First-principles data

## ZnMn3O7 (R-3), Cd substituting for Zn, 1 in 4
GAM results
remark: not the ground state
net spin magnetisation per cell: 36 Bohr magnetons
highest spin magnetic moment among all atomic sites: 3.077 Bohr magnetons

## wolframite-type ScTaO4, Ni dopant on a Sc site (Ni_Sc), substituted fraction x = 1/8
LDA+U results
net spin magnetisation per cell: 3 Bohr magnetons
highest spin magnetic moment among all atomic sites: 2.033 Bohr magnetons

## monoclinic Mg2Ga3AlO8 (C2/m, #12), neutral missing Mg atom (v_Mg), supercell of 28 atoms
r2SCAN+SOC results
net spin magnetisation per cell: 2 Bohr magnetons
highest spin magnetic moment among all atomic sites: 0.374 Bohr magnetons
highest atom-resolved orbital moment mL in absolute value: 0.003 Bohr magnetons

## K2NiF6 (Fm-3m), neutral F vacancy, 36-atom cell
DFT-LDA results
net spin magnetisation per cell: 1 Bohr magnetons
highest spin magnetic moment among all atomic sites: 0.743 Bohr magnetons

## monoclinic Ni2P2O7 (C2/m, #12), neutral missing O atom (v_O) (site 3 of 3), supercell of 33 atoms
r²SCAN results
remark: not the ground state
net spin magnetisation per cell: 12 Bohr magnetons
highest spin magnetic moment among all atomic sites: 1.742 Bohr magnetons

## tetragonal K3PtH5 (P4/mbm, #127), Fe dopant on a Pt site (Fe_Pt), substituted fraction x = 1/4
GGA-PBEsol results
remark: doubtful: the cell isn't fully relaxed
net spin magnetisation per cell: 2 Bohr magnetons
highest spin magnetic moment among all atomic sites: 1.976 Bohr magnetons

## trigonal InGa3Te3Se (P3m1, #156), Bi dopant on a Se site (Bi_Se), substituted fraction x = 1/4
DFT-LDA results
remark: doubtful
net spin magnetisation per cell: 0.001 Bohr magnetons
highest spin magnetic moment among all atomic sites: 0.000 Bohr magnetons

## trigonal HfZrPtS6 (P3m1, #156), neutral missing S atom (v_S) (site 3 of 6), supercell of 36 atoms
rVV10 results
remark: doubtful: the cell isn't fully relaxed
net spin magnetisation per cell: 1.139 Bohr magnetons
highest spin magnetic moment among all atomic sites: 0.121 Bohr magnetons

## tetragonal AgCu2MnSe4 (I-42m, #121), S dopant on a Se site (S_Se), 6.25% S-doped
HSE results
net spin magnetisation per cell: 8.008 Bohr magnetons
highest spin magnetic moment among all atomic sites: 3.727 Bohr magnetons

## Cu2CdSiS4 (I-42m), Bi substituting for Cd, 1 in 5
GGA-PBEsol results
net spin magnetisation per cell: 1 Bohr magnetons
highest spin magnetic moment among all atomic sites: 0.268 Bohr magnetons

## Mg3Cd2HgTe6 (P3m1), Li substituting for Hg, 1 in 4
DSH results
remark: doubtful
net spin magnetisation per cell: 0.000 Bohr magnetons
highest spin magnetic moment among all atomic sites: 0.000 Bohr magnetons

## Cs2SrMnBr6 (P-3m1), neutral Li interstitial, 30-atom cell
r²SCAN results
net spin magnetisation per cell: 14 Bohr magnetons
highest spin magnetic moment among all atomic sites: 4.609 Bohr magnetons

## FrNiBr3 (P63/mmc), neutral Br-on-Ni antisite, 30-atom cell
GGA-PBEsol results
remark: doubtful
net spin magnetisation per cell: 7 Bohr magnetons
highest spin magnetic moment among all atomic sites: 1.321 Bohr magnetons

## orthorhombic AlBP2 (Pmn2_1, #31), neutral missing P atom (v_P) (4-fold site), supercell of 32 atoms
TASK results
net spin magnetisation per cell: 1 Bohr magnetons
highest spin magnetic moment among all atomic sites: 0.123 Bohr magnetons

## monoclinic BaCuCrTe3 (P2_1/m, #11), neutral missing Ba atom (v_Ba), supercell of 24 atoms
r2SCAN+rVV10 results
remark: doubtful: the moment doesn't fit the electron count, so bands are partly filled on this k-mesh
net spin magnetisation per cell: 10.95 Bohr magnetons
highest spin magnetic moment among all atomic sites: 3.366 Bohr magnetons

## wurtzite MgTe (P63mc), Rh substituting for Mg, 1 in 18
r²SCAN results
net spin magnetisation per cell: 3 Bohr magnetons
highest spin magnetic moment among all atomic sites: 1.722 Bohr magnetons

## monoclinic VIn7Se8 (Cm, #8), well-separated dopants
r2SCAN+D3(BJ) results
net spin magnetisation per cell: 4 Bohr magnetons
highest spin magnetic moment among all atomic sites: 1.945 Bohr magnetons
energy of the pair relative to the two isolated defects: -0.066 eV

## CdI2-type SiS2 (P-3m1), Nb substituting for Si, 1 in 9
rVV10 results
remark: doubtful: the moment doesn't fit the electron count, so bands are partly filled on this k-mesh
net spin magnetisation per cell: 0.779 Bohr magnetons
highest spin magnetic moment among all atomic sites: 0.320 Bohr magnetons

## RbCuC2 (P42/mmc), B substituting for C, 1 in 16
r2SCAN+rVV10 results
remark: doubtful: the cell isn't fully relaxed
net spin magnetisation per cell: 1 Bohr magnetons
highest spin magnetic moment among all atomic sites: 0.174 Bohr magnetons

## CaLaPTe (R3m), neutral La vacancy, 28-atom cell
GGA-PBEsol results
remark: doubtful
net spin magnetisation per cell: 0.462 Bohr magnetons

## orthorhombic Mg2InSbN4 (Pmn2_1, #31), Ge dopant on a Sb site (Ge_Sb), substituted fraction x = 1/4
r²SCAN results
net spin magnetisation per cell: 1 Bohr magnetons
highest spin magnetic moment among all atomic sites: 0.351 Bohr magnetons

## orthorhombic Cd3Zn2Se4Te (Imm2, #44), neutral Te antisite on the Cd site (Te_Cd) (next to 2 Se and 2 Te), supercell of 30 atoms
GGA-PBEsol results
remark: doubtful: it relaxed to a cell whose proportions differ from the given one's by over 8%
net spin magnetisation per cell: 0.556 Bohr magnetons
highest spin magnetic moment among all atomic sites: 0.177 Bohr magnetons

## trigonal InAl4BAs6 (P3m1, #156), Sn dopant on an As site (Sn_As) (site 4 of 6), substituted fraction x = 1/24
GGA-PBEsol results
remark: doubtful: the moment doesn't fit the electron count, so bands are partly filled on this k-mesh
net spin magnetisation per cell: 0.778 Bohr magnetons
highest spin magnetic moment among all atomic sites: 0.095 Bohr magnetons

## L12 MnNi3, Mo dopant on a Ni site (Mo_Ni), 16.7% Mo-doped
optPBE-vdW results
remark: doubtful
net spin magnetisation per cell: 6.539 Bohr magnetons
highest spin magnetic moment among all atomic sites: 2.772 Bohr magnetons